Within PBEsol on r2SCAN geometries, diffusion of interstitial Mo in N3Ta4 (I4/mmm, no. 139) (an ordered alloy) (remark: not checked against measurements; a lower path may be missing) is found to have a 3D migration barrier of 2.74 eV and an E_sol of Mo at the highest saddle point (μ_Mo = E_bulk) of 10.89 eV.
A Si self-interstitial in Rh2Si (Pnma, no. 62) was studied in r²SCAN (remark: this method missed its lab check on diffusion in compounds), where its a-axis diffusion barrier equals 0.72 eV, its activation energy for diffusion along a (formation + migration), stoichiometric crystal at 300 °C equals 4.70 eV, its migration barrier along the a axis relative to the lowest metastable state on the path equals 0.52 eV, its migration barrier along b equals 0.38 eV, its activation energy Q for diffusion ∥ b, defect formation energy plus migration barrier, stoichiometric compound at 300 °C equals 4.36 eV and its migration barrier along c equals 1.06 eV.
Diffusion of interstitial Zr in zinc-blende Si0.5Ge0.5 (an ordered alloy, path: the lowest for long-range travel, charge 0) was studied in r²SCAN (remark: a doubtful electronic state; not checked against measurements), where its migration barrier equals 2.08 eV, its volume of migration, defined as +∂Em/∂p equals 11.6 Å³, its strain derivative of the migration barrier for biaxial strain in the (001) plane (tensile positive), minimum over orientations equals -125 meV/%, its strain derivative of the migration barrier for biaxial strain in the (001) plane (tensile positive), maximum over orientations equals -53 meV/%, its (∂Em/∂ε)_min over orientations, uniaxial stress along [110], tension positive equals -120 meV/% and its highest change in migration barrier per unit tensile strain over all orientations, uniaxial stress along [110] equals 44 meV/%.
Within HSE06 on r2SCAN geometries, diffusion of interstitial Si in AlNTi2 (P63/mmc, no. 194) (remark: not checked against measurements; a hybrid on so coarse a k-mesh is unreliable in a metal) is found to have an activation energy for migration within the (001) plane of 0.41 eV.